Computed values

Task: estimate the Tersoff (force field) result for SiO$_2$ (P6$_2$22, No. 180) (+3% (0001) biaxial strain).
Answer: energy difference ΔE with respect to the unstrained lattice 8.356 meV atom⁻¹ and half-trace of the in-plane stress tensor (compression negative) 3.149 GPa

Q: What does SevenNet-0 (machine-learned potential) give for Ni$_3$Pd$_3$Rb$_4$S$_8$ (C2, No. 5) (-1% (001) biaxial strain)?
A: The energy difference ΔE with respect to the unstrained lattice is 0.466 meV atom⁻¹ and the half-trace of the in-plane stress tensor (compression negative) is -0.268 GPa.